First-principles data

r2SCAN gives CsKPbO3 in #63 an electron density-of-states effective mass of 0.52 m_e, an effective density of states in the conduction band at 300 K of 9.4e+18 cm^-3, a splitting between the lowest and second-lowest conduction bands of 1.90 eV, a hole effective mass mp* of 2.6 m_e, a density-of-states mass md* for holes of 8.8 m_e and a valence band effective density of states Nv at 300 K of 6.5e+20 cm^-3.